Task: estimate the ωB97M-V//r2SCAN+rVV10 with a CCSD(T) cluster correction result for the reaction O-SiMe2(NMe2)* + H2O + H2O → O-SiMe2(OH)* + HNMe2 + H2O (co-reactant's ligand exchange; following O-H* + SiMe2(NMe2)2 → O-SiMe2(NMe2)* + HNMe2; the grafted Si is bonded to one O of the surface) on hydroxylated (101) surface of α-cristobalite SiO₂, 4.9 OH nm⁻², all single silanols (lateral cell area of 1.63 nm²) (remark: not checked against measurements).
Answer: co-adsorption energy of both molecules before reaction, negative if bound -0.71 eV, reaction energy with both reactants and products at infinite separation -0.26 eV, pre-desorption reaction energy, from separated reactants to adsorbed products -1.15 eV and ΔE_des for release of both gas-phase products 0.90 eV

Task: estimate the HSE06-D3(BJ)//r2SCAN+rVV10 result for the etch step (*Si)SiF3 + HF(g) + HF(g) → *SiH + HF(g) + SiF4(g) (HF breaking the last Si-Si back bond, with a second HF as the proton's relay; once the site has reacted with 2 HF) on Si(100)(2×1)-H, one H atop each dimer atom (A = 1.18 nm² per surface cell) (remark: not checked against measurements).
Answer: co-adsorption energy of both molecules before reaction (negative if bound) -0.62 eV, energy of the separated products relative to the separated reactants -1.29 eV, energy of the adsorbed product state with respect to the separated reactants -1.77 eV and energy to desorb both gaseous products 0.49 eV